Computed values

| compound | symmetry | case | theory | remark | result |
|---|---|---|---|---|---|
| sulvanite-type copper vanadium selenide | - | - | B3LYP | - | theoretical band gap 2.15 eV |
| CrB-type CaSi | Cmcm | (001) surface, 5.8 Å film | r2SCAN | doubtful: it includes the strain energy of another functional's geometry | specific surface energy 0.97 J/m2 |